Compound; Space group; System; Functional; Remark; Ga 2p core-electron binding energy shift (ΔCEBE) relative to the pristine lattice [eV]; Initial-state Ga 2p binding-energy shift with respect to the pristine crystal [eV]; Final-state contribution to the Ga 2p core-level shift relative to the perfect crystal [eV]
InGaZnO4; P2/m; Al on Ga's site next to interstitial O, Ga and Zn ordered in rows, charge -2, atom: Ga with 5 O at 1.87 to 1.97 Å, 1.9 Å from the defect; r²SCAN ΔSCF; such values missed their lab check, which had only other elements; -1.06; -1.04; -0.02